{"compound": "YTlSeTe", "space_group": "P-6m2, No. 187", "method": "PBEsol", "lowest optical-branch frequency at the BZ center (negative for an imaginary mode) [cm-1]": 35.77}
{"compound": "Cu4Al3", "space_group": "R3m, No. 160", "method": "EAM (force field)", "bulk elastic modulus [GPa]": 151}
{"compound": "LiTaO3", "space_group": "P-1, No. 2", "system": "point defect N_{O} (site 2 of 3), 1/18 substitution", "method": "r2SCAN0", "remark": "doubtful", "calculated widest gap in the density of states around E_F [eV]": 3.661, "measured": "undoped LiTaO3 (R3c): band gap 4.7 eV"}
{"compound": "KLiO", "space_group": "Cmce", "system": "(001) surface, 12.8 Å film", "method": "r2SCAN+D4", "γ_surf [J m-2]": 0.99}
{"compound": "(11-20)-oriented CsBrF6 surface", "space_group": "R-3m, No. 166", "system": "5.8-Å-thick slab", "method": "PBEsol+D3", "calculated band-gap energy [eV]": 3.92}
{"compound": "(11-20)-oriented In2Ga2STe3 surface", "space_group": "R3m, No. 160", "system": "10.4-Å-thick slab", "method": "AM05", "remark": "doubtful: it includes the strain energy of another functional's geometry", "γ_surf [J m-2]": 0.24}
{"compound": "TiVAl2", "space_group": "I4/mmm", "system": "(100) surface, 9.6 Å film", "method": "r2SCAN+D3(BJ)-ATM", "electronic DOS in a window of about ±0.2 eV centered on the Fermi energy [states/eV per atom]": 0.728}
{"compound": "La2YNi", "space_group": "P4mm", "system": "(110) surface, 4.9 Å film", "method": "PBEsol", "γ_surf [J m-2]": 0.81}
{"compound": "Zr2PdPtIn4", "space_group": "P4/mmm, No. 123", "method": "r2SCAN-L", "electronic DOS in a window of about ±0.4 eV centered on the Fermi energy [states/eV per atom]": 0.457}
{"compound": "MgCdSeTe", "space_group": "Cc, No. 9", "method": "r2SCAN+rVV10", "calculated widest gap in the density of states around E_F [eV]": 1.904, "calculated HOMO-LUMO gap [eV]": 1.904}
{"compound": "KNa2CrO4", "space_group": "I-42m", "method": "PET-OMat-S (machine-learned potential)", "lowest optical-branch frequency at the BZ center (negative for an imaginary mode) [cm-1]": 103.9}
{"compound": "ordered In0.6Ga0.4As", "space_group": "C2, No. 5", "method": "MACE-MPA-0 (machine-learned potential)", "Debye temperature from elastic constants [K]": 237.6}
{"compound": "PdCu4In", "space_group": "F-43m, No. 216", "system": "point defect Fe_{Cu}, 1/16 substitution", "method": "LDA", "remark": "doubtful: it includes the strain energy of another functional's geometry", "substitution energy E_sub [eV]": 1.02}
{"compound": "Cu2BiInSe4", "space_group": "I-42m", "system": "Cd substituting for Bi, 1 in 4", "method": "HSE06+SOC", "remark": "doubtful: the cells may be in different spin or electronic states, so their differences needn't come from the stated change", "calculated widest gap in the density of states around E_F [eV]": 0.777}
{"compound": "BaAu2GeS2Se2", "space_group": "P2_12_12, No. 18", "method": "PBEsol", "onset energy of strong light absorption (abs. coeff. 10/μm) [eV]": 2.039, "R(589 nm) [%]": 33.49, "n at 589 nm": 3.642, "absorption index k at 589 nm": 0.596, "n at 193 nm": 1.812, "absorption index k at 193 nm": 1.987}
{"compound": "(001)-oriented Sr4Sn2Bi5 surface", "space_group": "P2/m, No. 10", "system": "9.9-Å-thick slab", "method": "PBEsol", "electron work function [eV]": 3.68}